Calculated properties

* amorphous SiO₂ with 4.1 × 10¹⁴ F atoms/cm², etch step (*O)3SiF + HF(g) + H2O(g) → (*O)2SiF2 + *OH + H2O(g) (HF breaking the Si-O back bond, with H2O as the proton's relay), cleavage of the 1.64 Å bond of the Si initially coordinated by F at 1.56 Å and O at 1.61, 1.62 and 1.64 Å, cell area 1.45 nm²: HSE06-D3(BJ)//r2SCAN+rVV10 with a CCSD(T) cluster correction (remark: r2SCAN+rVV10 missed its lab check on barriers; one patch of a glass that a learned potential made; one site of one small amorphous model; the surface is metastable, as it has a lower form) activation barrier (from the adsorbed state) 1.02 eV, transition-state energy (relative to the separated reactants) 0.15 eV, reverse barrier (from the adsorbed products) 1.87 eV